SevenNet-0+D3(BJ) (machine-learned potential) gives LiKTa2O6 [R3] a C11 of 173.5 GPa, a C12 of 26.10 GPa, a C13 of 54.10 GPa, a C33 of 221.9 GPa and a C44 of 4.76 GPa. DFT (PBE) predicts that PbMg2Se3 [P-3m1] has a directional harmonic mean hole mass ⟨1/m_h*⟩⁻¹ of 0.294 m_e, a G_Hill of 31.91 GPa, a Hill-averaged Young's modulus of 80.35 GPa, a C11 of 91.92 GPa and a C12 of 34.18 GPa. SCAN gives Mn2SSe [P3m1] a net magnetization of 2.50 μ_B/atom. PBE+U gives NaNiInF6 [P321] a formation energy from the elements of -2.71 eV atom⁻¹. DFT-LDA predicts that TaMo3S4Se4 [P3m1] (+1% biaxial strain in the (0001) plane) has a density of states N(E) averaged over approximately E_F ± 0.4 eV of 0.211 states/eV per atom. DFT (PBEsol) gives Fe2PtPdNi8 [P2/m] a density of states N(E) averaged over approximately E_F ± 0.4 eV of 1.098 states/eV per atom, a spin polarization P close to the Fermi level of -56.41 % and a largest atomic spin magnetic moment of 2.960 μ_B. DFT (PBEsol) predicts that a sheet of CdCl2 has a theoretical lowest direct bandgap of 3.976 eV. HSE06 hybrid DFT gives an isolated sheet of CoNbS4 (+1.5% uniaxial strain along a shortest lattice vector) (remark: doubtful: the step to a band edge, which was taken from another method's bands, may not hold here) a theoretical lowest direct bandgap of 1.198 eV. DFT (PBE) predicts that Ti2MoN3 [I4/mmm] has a theoretical electronic band gap of 0.00 eV. DFT (PBEsol) predicts that HfZr3O8 [P-4m2] (-2.4% uniaxial strain along [001]) has an atomic volume of 10.8 Å³/atom. SCAN gives Li6PAs [P-6m2] an electron effective mass of 0.31 m_e. MACE-MPA-0 (machine-learned potential) predicts that L10 PdPt [P4/mmm] has a total energy with respect to the R-3m-ordered phase of 9.435 meV per atom. When unstrained GaP (zincblende, F-43m) is measured, the electron mass is 0.35 m_e. PW91 predicts that GaP (-1% biaxial strain in the (110) plane) (remark: doubtful) has an electron effective mass of 0.19 m_e. In the lab, unstrained Zr2InC (MAX phase, P63/mmc) shows a = 3.34, c = 14.91 Å. In the lab, unstrained Zr2InC (P63/mmc) shows a density of 7.1 g/cm³. r2SCAN meta-GGA predicts that Zr2InC MAX phase [P63/mmc] (+1.5% biaxial strain in the (0001) plane) has a cell length a of 3.414 Å, a unit cell dimension c of 14.92 Å, a ρ of 6.819 g cm⁻³, an average nearest-neighbor distance ⟨d_NN⟩ of 2.538 Å, a minimum distance from Zr to its nearest neighbors of 2.322 Å and a distance from Zr to its farthest first-shell neighbor of 2.322 Å. DFT (PBEsol) gives GeSi2N4 [P21/m] a minimum distance from N to its nearest neighbors of 1.732 Å and a distance from N to its farthest first-shell neighbor of 1.851 Å. PET-OMat-S (machine-learned potential) predicts that MoRu4 [P-6m2] (-2% biaxial strain in the (0001) plane) has an atomic volume of 13.8 Å³/atom.